Computed values

| crystal | space group | system | method | maximum change in position of a host atom [Å] |
|---|---|---|---|---|
| Ni1 Pd3 Se4 | P4_2/m | Ni_i^0, simulation box of 32 atoms | DFT (r2SCAN) | 0.219 |
| La1 N4 Nb1 Sr2 | Pmn2_1 | V_N^0 (site 1 of 3), simulation box of 32 atoms | hybrid DFT (HSE06) | 0.281 |
| Ag1 Cu1 Ge2 Sr1 | I-4m2 | Ag_i^0, simulation box of 25 atoms | DFT (r2SCAN) | 2.994 |
| Al6 Y1 | P4/nbm | Y_i^0, simulation box of 28 atoms | DFT (r2SCAN) | 2.093 |
| Mo1 Sn1 Te4 | P-6m2 | H_i^0, simulation box of 24 atoms | r2SCAN+rVV10 | 0.154 |
| O6 Ta3 Ti1 | R-3 | Ta_i^0, simulation box of 40 atoms | DFT (r2SCAN) | 2.525 |
| Bi1 Zr1 | P2_13 | C_i^0, simulation box of 32 atoms | DFT (r2SCAN) | 0.121 |
| Al3 Ca2 Pt1 | R-3m | C_i^0, simulation box of 24 atoms | DFT (r2SCAN) | 0.324 |
| Au5 Cr1 | Cmmm | O_i^0, simulation box of 24 atoms | DFT-PBEsol | 0.554 |
| Ca6GeO8 | Fm-3m | neutral Li interstitial, 30-atom cell | hybrid DFT (HSE06) | 0.678 |
| Cd1 Mg1 S1 Se1 | Cm | O_i^0, simulation box of 36 atoms | hybrid DFT (HSE06) | 0.748 |
| Hf5 Sb3 Zn1 | P6_3/mcm | Zn_i^0, simulation box of 36 atoms | DFT (r2SCAN) | 0.594 |
| Ag12CuIn3 | P4/mmm | neutral O interstitial, 32-atom cell | DFT (r2SCAN) | 0.289 |
| Ag6 Al4 Y1 | P-6m2 | Ag_i^0, simulation box of 33 atoms | DFT (r2SCAN) | 1.287 |
| Mg3IrCu2 | P-3m1 | neutral Ir vacancy, 48-atom cell | DFT (r2SCAN) | 0.103 |
| Bi1 Gd6 O12 | R-3 | Cu_i^0, simulation box of 38 atoms | DFT-PBEsol | 0.142 |
| Cd1 Cl6 Na2 Sn1 | R3 | Cu_i^0, simulation box of 30 atoms | DFT (r2SCAN) | 1.080 |
| Ag5 Al3 | P-4m2 | B_i^0, simulation box of 32 atoms | DFT (r2SCAN) | 0.199 |
| Ca1 Mg2 O7 Ti2 | Imm2 | Ti_i^0, simulation box of 24 atoms | DFT (r2SCAN) | 0.970 |
| CdCoC2O6 | R-3 | neutral F interstitial, 40-atom cell | DFT-PBEsol | 1.322 |
| Hf1 O8 Sn3 | Cm | O_i^0, simulation box of 36 atoms | hybrid DFT (HSE06) | 0.516 |
| Ba3 O9 Sn1 Ti2 | Cmm2 | Ba_Ti^0, simulation box of 30 atoms | hybrid DFT (HSE06) | 1.412 |
| Ca1 Cu2 F8 Sr1 | I-4 | H_i^0, simulation box of 24 atoms | DFT (r2SCAN) | 1.553 |
| C1 P3 S4 Y8 | R-3m | Y_i^0, simulation box of 32 atoms | DFT (r2SCAN) | 0.896 |
| C1 N3 Ta2 V2 | P3m1 | H_i^0, simulation box of 32 atoms | DFT (r2SCAN) | 0.143 |
| In1 Nb6 S8 | P3 | S_i^0, simulation box of 30 atoms | DFT (r2SCAN) | 1.115 |
| Au1 Co1 N1 Sr2 | P4/mmm | Au_Sr^0, simulation box of 30 atoms | DFT (r2SCAN) | 0.211 |
| F6 Ga1 In2 Na1 | Fm-3m | Li_i^0, simulation box of 40 atoms | DFT (r2SCAN) | 0.487 |
| Pt5GaP | P4/mmm | neutral Pt interstitial, 28-atom cell | DFT (r2SCAN) | 1.211 |
| Ag1 Ba1 Ga1 Mg1 | R3m | Ba_i^0, simulation box of 32 atoms | DFT-PBEsol | 3.988 |
| SrP4 | P21/c | neutral P interstitial, 30-atom cell | DFT (r2SCAN) | 1.314 |
| Ge1 Hf1 O4 | C2/c | O_i^0, simulation box of 24 atoms | DFT (r2SCAN) | 0.880 |